Relaxed structures from a DFT study of Cd on Si's site at the 90° Shockley partial in Si (Fd-3m)

They can include metastable forms and reference structures, such as a clean host or a free molecule. Learned potentials proposed many of the starting structures, and made any amorphous part.

The defect in the dipole's cell (CdSi575, charge -1, net moment 1 μB), relaxed in r2SCAN:
576
Lattice="18.8602 -18.9094 0.0129 21.0645 18.9094 -0.0214 0 0 15.3992" pbc="T T T"
Si 19.648 -16.15 0.017
Si 21.834 -15.346 0.017
Si 21.739 -12.989 0.012
Si 17.287 -12.207 0.012
Si 23.923 -12.157 0.012
Si 10.541 -9.901 0.005
Si 17.261 -9.841 0.009
Si 23.9 -9.815 0.008
Si 19.486 -9.053 0.01
Si 19.52 -6.692 0.011
Si 26.131 -6.691 0.002
Si 8.259 -5.889 0.006
Si 15.066 -5.905 0.003
Si 21.748 -5.899 0.009
Si 28.342 -5.922 0.025
Si 34.834 -3.661 0.002
Si 28.391 -3.577 0.035
Si 15.166 -3.537 0.004
Si 21.854 -3.541 0.011
Si 3.683 -2.756 0.018
Si 17.44 -2.76 0.005
Si 24.088 -2.745 0.005
Si 17.736 -0.409 0.014
Si 1.089 0.397 0.03
Si 19.974 0.396 -0.004
Si 20.248 2.747 0.007
Si 26.943 2.718 0.016
Si 34.057 2.683 0.013
Si 7.34 2.792 0
Si 13.739 2.894 0.017
Si 22.494 3.543 0.008
Si 36.252 3.536 0.016
Si 15.947 3.605 0.008
Si 29.32 5.808 0.035
Si 16.011 5.94 0.011
Si 22.609 5.902 0.004
Si 18.222 6.707 0.004
Si 24.853 6.679 0.006
Si 24.888 9.045 0.002
Si 11.642 9.067 -0.007
Si 18.248 9.052 0.007
Si 13.848 9.829 0.027
Si 20.455 9.847 -0.001
Si 27.124 9.829 0.011
Si 20.424 12.202 -0.002
Si 27.101 12.204 -0.002
Si 16.032 12.921 -0.002
Si 22.633 12.995 -0.005
Si 22.541 15.353 -0.007
Si 18.123 16.124 -0.004
Si 3.353 -0.397 0.08
Si 7.632 0.428 0.07
Si 29.195 3.435 0.13
Si 13.829 12.162 0.06
Si 30.609 -2.865 0.174
Si 13.347 0.611 0.263
Si 31.176 -0.638 0.71
Si 11.133 0.616 1.254
Si 33.375 -0.629 1.688
Si 11.72 -3.431 1.803
Si 10.575 2.868 1.758
Si 16.35 -16.149 1.948
Si 18.543 -15.344 1.948
Si 18.423 -12.988 1.935
Si 25.025 -12.956 1.922
Si 13.889 -12.268 1.929
Si 20.63 -12.196 1.935
Si 13.889 -9.874 1.924
Si 20.599 -9.84 1.932
Si 27.187 -9.814 1.908
Si 9.427 -9.057 1.933
Si 16.128 -9.069 1.936
Si 29.404 -9.09 1.928
Si 22.806 -9.038 1.935
Si 29.403 -6.77 1.936
Si 16.165 -6.692 1.939
Si 22.837 -6.688 1.933
Si 9.435 -6.649 1.924
Si 18.412 -5.91 1.937
Si 25.052 -5.903 1.928
Si 11.686 -5.832 1.865
Si 25.144 -3.551 1.93
Si 4.836 -3.533 1.947
Si 18.517 -3.546 1.941
Si 33.765 -2.919 1.939
Si 20.768 -2.753 1.933
Si 14.056 -2.705 1.907
Si 21.039 -0.401 1.918
Si 27.617 -0.423 1.888
Si 23.306 0.393 1.872
Si 37.729 0.4 1.925
Si 23.571 2.745 1.941
Si 4.08 2.763 1.932
Si 16.958 2.754 1.938
Si 32.712 3.367 1.902
Si 19.182 3.544 1.935
Si 25.844 3.495 1.942
Si 6.229 3.611 1.904
Si 12.707 3.731 1.921
Si 32.713 5.782 1.907
Si 19.291 5.899 1.931
Si 25.972 5.871 1.925
Si 12.731 6.039 1.932
Si 14.945 6.74 1.936
Si 21.514 6.696 1.929
Si 8.341 6.772 1.862
Si 28.253 9.038 1.943
Si 14.952 9.068 1.948
Si 21.553 9.056 1.928
Si 17.154 9.839 1.934
Si 23.777 9.847 1.925
Si 17.124 12.179 1.937
Si 23.755 12.211 1.923
Si 19.314 12.984 1.926
Si 25.979 13.011 1.923
Si 19.222 15.334 1.922
Si 21.405 16.142 1.918
Si 21.095 18.501 1.931
Si 31.599 -6.017 2.029
Si 27.361 -2.778 1.961
Si 7.06 -2.707 1.954
Si 14.527 -0.376 2.009
Si 4.484 0.416 1.999
Si 16.744 0.399 1.962
Si 30.337 2.663 2.031
Si 28.234 6.646 1.957
Si 31.586 -3.696 2.105
Si 6.796 -0.34 2.105
Si 29.814 0.347 2.326
Si 11.233 -0.344 3.461
Si 34.268 0.333 3.692
Si 9.469 3.687 3.694
Si 26.09 -9.063 3.841
Si 12.772 -9.041 3.841
Si 12.791 -6.64 3.821
Si 10.66 -2.652 3.751
Si 24.295 -0.401 3.827
Si 36.578 -0.419 3.792
Si 1.113 0.406 3.849
Si 26.514 0.373 3.78
Si 33.977 2.7 3.807
Si 13.677 2.782 3.827
Si 36.208 3.524 3.827
Si 9.449 6.011 3.764
Si 31.602 6.621 3.843
Si 24.864 6.688 3.844
Si 24.904 9.064 3.846
Si 27.142 12.26 3.846
Si 22.621 12.987 3.845
Si 22.524 15.343 3.842
Si 18.115 16.142 3.842
Si 19.66 -16.144 3.872
Si 21.842 -15.339 3.872
Si 15.061 -13.018 3.851
Si 21.736 -12.989 3.861
Si 17.285 -12.218 3.857
Si 23.927 -12.19 3.857
Si 10.543 -9.883 3.855
Si 17.261 -9.852 3.856
Si 23.892 -9.847 3.856
Si 19.486 -9.062 3.857
Si 19.521 -6.701 3.856
Si 26.096 -6.736 3.853
Si 28.311 -6.032 3.858
Si 15.052 -5.875 3.862
Si 21.746 -5.903 3.857
Si 8.323 -5.809 3.859
Si 28.335 -3.725 3.868
Si 34.827 -3.622 3.891
Si 15.126 -3.498 3.869
Si 21.851 -3.548 3.854
Si 8.313 -3.393 3.851
Si 3.659 -2.761 3.862
Si 24.077 -2.755 3.851
Si 17.419 -2.746 3.867
Si 3.342 -0.402 3.87
Si 17.718 -0.396 3.924
Si 13.428 0.423 3.901
Si 19.987 0.394 3.877
Si 20.245 2.747 3.864
Si 26.971 2.704 3.875
Si 7.298 2.894 3.855
Si 22.486 3.543 3.86
Si 15.891 3.553 3.856
Si 29.344 5.817 3.904
Si 15.986 5.906 3.86
Si 22.617 5.906 3.851
Si 18.201 6.684 3.854
Si 11.64 6.777 3.853
Si 18.236 9.033 3.854
Si 11.637 9.097 3.861
Si 13.857 9.815 3.883
Si 20.442 9.838 3.852
Si 27.142 9.872 3.854
Si 13.845 12.136 3.919
Si 20.415 12.193 3.85
Si 16.025 12.947 3.87
Si 30.47 -2.864 4.033
Si 29.32 3.414 3.987
Si 7.707 0.604 4.121
Si 29.91 -0.612 4.536
Si 9.909 0.608 5.123
Si 27.695 -0.606 5.531
Si 10.443 2.853 5.627
Si 11.71 -3.44 5.737
Si 33.418 -0.43 5.723
Si 37.706 0.394 5.709
Si 8.357 6.754 5.715
Si 21.111 18.511 5.744
Si 16.298 -16.157 5.781
Si 18.509 -15.358 5.788
Si 18.413 -12.999 5.786
Si 25.024 -12.94 5.796
Si 13.937 -12.215 5.777
Si 20.622 -12.207 5.787
Si 20.588 -9.851 5.785
Si 13.913 -9.838 5.766
Si 27.195 -9.822 5.762
Si 9.427 -9.054 5.783
Si 16.148 -9.052 5.779
Si 22.796 -9.057 5.78
Si 29.4 -9.058 5.797
Si 9.433 -6.652 5.781
Si 16.18 -6.685 5.776
Si 22.819 -6.71 5.783
Si 29.399 -6.736 5.807
Si 31.604 -5.995 5.85
Si 18.425 -5.907 5.781
Si 25.03 -5.938 5.778
Si 11.68 -5.838 5.76
Si 25.093 -3.602 5.782
Si 4.82 -3.542 5.777
Si 18.533 -3.548 5.78
Si 27.303 -2.89 5.774
Si 20.783 -2.751 5.781
Si 33.709 -2.794 5.788
Si 7.033 -2.71 5.768
Si 14.016 -2.699 5.817
Si 21.064 -0.402 5.793
Si 4.327 0.409 5.821
Si 16.582 0.404 5.847
Si 23.303 0.404 5.776
Si 16.934 2.748 5.786
Si 4.092 2.774 5.78
Si 23.585 2.755 5.781
Si 19.162 3.537 5.779
Si 25.861 3.527 5.779
Si 32.857 3.5 5.775
Si 6.245 3.634 5.799
Si 12.654 3.586 5.755
Si 12.699 5.932 5.764
Si 19.285 5.895 5.778
Si 25.965 5.895 5.776
Si 32.779 5.874 5.766
Si 14.912 6.695 5.787
Si 21.51 6.691 5.773
Si 28.223 6.667 5.798
Si 14.936 9.034 5.804
Si 21.55 9.051 5.773
Si 28.251 9.053 5.779
Si 17.144 9.811 5.78
Si 23.773 9.84 5.769
Si 17.125 12.151 5.778
Si 23.75 12.204 5.766
Si 19.308 12.986 5.773
Si 25.968 13.008 5.764
Si 19.221 15.343 5.769
Si 21.408 16.147 5.767
Si 31.58 -3.672 5.908
Si 6.533 -0.375 5.882
Si 14.261 -0.337 5.947
Si 30.629 2.681 5.878
Si 31.232 0.375 6.184
Si 9.816 -0.374 7.308
Si 10.411 -2.683 7.595
Si 24.456 -0.405 7.646
Si 26.781 0.339 7.551
Si 34.521 0.371 7.609
Si 9.465 3.679 7.588
Si 9.44 6.003 7.642
Si 19.657 -16.148 7.707
Si 21.841 -15.345 7.712
Si 15.07 -13.001 7.71
Si 21.741 -12.987 7.711
Si 17.291 -12.205 7.713
Si 23.924 -12.156 7.712
Si 10.546 -9.872 7.711
Si 17.262 -9.839 7.71
Si 23.901 -9.814 7.709
Si 12.783 -9.059 7.694
Si 19.487 -9.052 7.71
Si 26.108 -9.03 7.687
Si 12.813 -6.673 7.672
Si 19.521 -6.691 7.711
Si 26.131 -6.69 7.704
Si 8.261 -5.886 7.706
Si 15.069 -5.9 7.704
Si 21.749 -5.899 7.71
Si 28.344 -5.921 7.728
Si 28.391 -3.576 7.738
Si 34.813 -3.637 7.687
Si 8.189 -3.512 7.697
Si 15.168 -3.534 7.704
Si 21.856 -3.54 7.711
Si 3.685 -2.753 7.718
Si 17.441 -2.758 7.705
Si 24.092 -2.747 7.705
Si 17.736 -0.409 7.714
Si 36.731 -0.412 7.665
Si 1.093 0.398 7.728
Si 19.974 0.395 7.697
Si 20.237 2.746 7.7
Si 27.013 2.703 7.665
Si 34.01 2.706 7.713
Si 7.343 2.792 7.701
Si 13.735 2.894 7.719
Si 29.331 3.432 7.718
Si 22.478 3.546 7.694
Si 36.226 3.542 7.7
Si 15.942 3.604 7.711
Si 29.351 5.833 7.709
Si 16.009 5.939 7.712
Si 22.605 5.905 7.698
Si 31.605 6.635 7.692
Si 11.644 6.746 7.685
Si 18.22 6.706 7.704
Si 24.848 6.686 7.697
Si 11.642 9.069 7.695
Si 18.248 9.051 7.706
Si 24.885 9.053 7.696
Si 13.848 9.829 7.729
Si 20.454 9.848 7.699
Si 27.116 9.852 7.695
Si 20.425 12.203 7.696
Si 27.098 12.22 7.69
Si 16.024 12.938 7.691
Si 22.632 12.997 7.694
Si 22.543 15.355 7.691
Si 18.109 16.133 7.691
Si 3.356 -0.395 7.779
Si 7.634 0.429 7.77
Si 13.827 12.163 7.764
Si 30.604 -2.839 7.869
Si 13.346 0.611 7.964
Si 31.139 -0.592 8.381
Si 11.133 0.616 8.956
Si 33.352 -0.612 9.371
Si 11.721 -3.428 9.504
Si 10.575 2.868 9.461
Si 16.359 -16.148 9.621
Si 18.55 -15.343 9.63
Si 18.425 -12.987 9.635
Si 25.025 -12.955 9.622
Si 13.893 -12.263 9.634
Si 20.631 -12.194 9.635
Si 13.891 -9.87 9.627
Si 20.6 -9.839 9.632
Si 27.188 -9.812 9.609
Si 16.13 -9.066 9.637
Si 29.405 -9.085 9.631
Si 9.429 -9.048 9.639
Si 22.808 -9.036 9.635
Si 29.403 -6.763 9.641
Si 16.167 -6.69 9.64
Si 22.839 -6.686 9.634
Si 9.436 -6.644 9.627
Si 18.414 -5.908 9.638
Si 25.054 -5.9 9.629
Si 11.687 -5.828 9.567
Si 4.836 -3.533 9.647
Si 18.519 -3.544 9.641
Si 25.148 -3.548 9.633
Si 33.755 -2.903 9.632
Si 20.771 -2.751 9.633
Si 14.057 -2.704 9.608
Si 21.047 -0.4 9.616
Si 27.626 -0.416 9.598
Si 23.317 0.394 9.568
Si 37.725 0.399 9.612
Si 23.582 2.748 9.601
Si 4.08 2.763 9.631
Si 16.958 2.754 9.638
Si 32.72 3.378 9.632
Si 19.183 3.544 9.634
Si 25.858 3.503 9.59
Si 6.23 3.612 9.604
Si 12.706 3.731 9.624
Si 32.716 5.792 9.617
Si 19.292 5.898 9.629
Si 25.971 5.88 9.607
Si 12.731 6.039 9.633
Si 14.945 6.74 9.637
Si 21.515 6.697 9.626
Si 28.224 6.68 9.622
Si 8.342 6.774 9.563
Si 14.952 9.068 9.648
Si 21.553 9.056 9.625
Si 28.25 9.061 9.611
Si 17.154 9.84 9.628
Si 23.778 9.848 9.623
Si 17.124 12.18 9.624
Si 23.756 12.212 9.621
Si 19.313 12.985 9.622
Si 25.979 13.011 9.623
Si 19.22 15.335 9.612
Si 21.404 16.142 9.613
Si 21.093 18.5 9.623
Si 31.596 -6.001 9.727
Si 27.364 -2.771 9.664
Si 7.061 -2.707 9.654
Si 14.527 -0.375 9.71
Si 4.485 0.416 9.7
Si 16.744 0.399 9.662
Si 30.343 2.683 9.707
Si 31.576 -3.675 9.804
Si 6.797 -0.34 9.805
Si 29.817 0.372 10.044
Si 11.232 -0.345 11.162
Si 34.278 0.315 11.384
Si 9.467 3.686 11.395
Si 26.094 -9.056 11.541
Si 12.77 -9.043 11.544
Si 12.791 -6.642 11.522
Si 10.659 -2.652 11.452
Si 24.308 -0.393 11.528
Si 36.585 -0.427 11.481
Si 1.11 0.405 11.544
Si 26.525 0.395 11.483
Si 26.932 2.74 11.531
Si 34.049 2.685 11.489
Si 13.68 2.782 11.528
Si 22.508 3.54 11.543
Si 36.253 3.522 11.505
Si 22.621 5.904 11.545
Si 9.448 6.011 11.465
Si 31.587 6.606 11.548
Si 24.867 6.686 11.539
Si 24.906 9.061 11.542
Si 27.147 9.861 11.549
Si 20.416 12.191 11.547
Si 27.144 12.251 11.544
Si 22.623 12.985 11.545
Si 22.524 15.341 11.539
Si 18.123 16.137 11.537
Si 19.656 -16.145 11.565
Si 21.839 -15.339 11.568
Si 15.062 -13.022 11.553
Si 21.737 -12.988 11.561
Si 17.285 -12.217 11.558
Si 23.928 -12.187 11.557
Si 10.543 -9.894 11.56
Si 17.263 -9.852 11.557
Si 23.895 -9.843 11.556
Si 19.488 -9.06 11.557
Si 19.523 -6.699 11.557
Si 26.103 -6.725 11.554
Si 28.317 -6.012 11.562
Si 15.052 -5.876 11.563
Si 21.748 -5.9 11.557
Si 8.323 -5.81 11.561
Si 28.349 -3.698 11.575
Si 34.838 -3.635 11.571
Si 15.127 -3.498 11.569
Si 21.854 -3.545 11.554
Si 8.312 -3.394 11.552
Si 3.659 -2.765 11.562
Si 17.42 -2.745 11.567
Si 24.081 -2.747 11.552
Si 3.34 -0.404 11.568
Si 17.721 -0.396 11.623
Si 13.428 0.423 11.601
Si 19.992 0.395 11.574
Si 20.261 2.747 11.555
Si 7.295 2.894 11.556
Si 29.202 3.517 11.551
Si 15.895 3.553 11.558
Si 15.988 5.905 11.56
Si 29.304 5.867 11.555
Si 18.204 6.685 11.553
Si 11.64 6.777 11.553
Si 18.237 9.034 11.55
Si 11.637 9.097 11.561
Si 13.855 9.82 11.581
Si 20.445 9.836 11.551
Si 13.843 12.142 11.614
Si 16.029 12.938 11.558
Si 30.482 -2.824 11.736
Si 7.706 0.604 11.822
Si 29.961 -0.543 12.281
Si 9.908 0.608 12.823
Si 27.723 -0.562 13.245
Si 10.443 2.853 13.327
Si 11.709 -3.442 13.437
Si 33.493 -0.506 13.426
Si 37.707 0.388 13.406
Si 32.991 3.423 13.447
Si 8.356 6.754 13.414
Si 21.111 18.509 13.442
Si 16.308 -16.162 13.481
Si 18.514 -15.36 13.489
Si 18.413 -13 13.486
Si 25.024 -12.94 13.495
Si 13.916 -12.232 13.476
Si 20.622 -12.206 13.486
Si 13.91 -9.849 13.465
Si 20.59 -9.849 13.485
Si 27.196 -9.821 13.461
Si 9.424 -9.063 13.484
Si 16.145 -9.056 13.478
Si 22.798 -9.052 13.48
Si 29.401 -9.056 13.496
Si 9.432 -6.659 13.482
Si 16.179 -6.688 13.476
Si 22.824 -6.704 13.483
Si 29.402 -6.733 13.506
Si 31.606 -5.988 13.546
Si 18.424 -5.908 13.48
Si 25.035 -5.926 13.478
Si 11.678 -5.841 13.46
Si 4.82 -3.551 13.478
Si 25.105 -3.587 13.482
Si 18.533 -3.549 13.48
Si 27.314 -2.853 13.476
Si 20.782 -2.75 13.481
Si 33.75 -2.848 13.49
Si 7.03 -2.711 13.469
Si 14.016 -2.7 13.517
Si 21.064 -0.4 13.491
Si 4.323 0.409 13.52
Si 16.585 0.404 13.546
Si 23.302 0.407 13.474
Si 16.946 2.748 13.485
Cd 30.522 2.688 13.528
Si 4.084 2.774 13.481
Si 23.587 2.758 13.48
Si 19.179 3.537 13.477
Si 25.856 3.531 13.478
Si 6.238 3.633 13.499
Si 12.655 3.585 13.455
Si 32.765 5.804 13.461
Si 12.7 5.931 13.463
Si 19.29 5.896 13.477
Si 25.96 5.896 13.476
Si 14.912 6.696 13.485
Si 21.517 6.687 13.473
Si 28.219 6.657 13.501
Si 14.936 9.036 13.501
Si 21.553 9.047 13.473
Si 28.25 9.041 13.484
Si 17.146 9.81 13.477
Si 23.779 9.834 13.47
Si 17.127 12.149 13.474
Si 23.751 12.198 13.467
Si 19.311 12.982 13.472
Si 25.971 12.995 13.467
Si 19.225 15.338 13.467
Si 21.41 16.145 13.466
Si 31.593 -3.663 13.601
Si 6.53 -0.375 13.581
Si 14.263 -0.338 13.647
Si 31.388 0.3 13.95
Si 9.815 -0.375 15.007
Si 10.409 -2.685 15.294
Si 24.447 -0.403 15.348
Si 34.551 0.346 15.321
Si 26.76 0.356 15.257
Si 9.463 3.679 15.286
Si 9.44 6.002 15.341
Si 15.066 -13.009 15.406
Si 12.775 -9.071 15.39
Si 26.107 -9.031 15.386
Si 12.81 -6.682 15.37
Si 8.187 -3.515 15.396
Si 36.754 -0.422 15.375
Si 31.585 6.595 15.382
Si 11.644 6.744 15.383
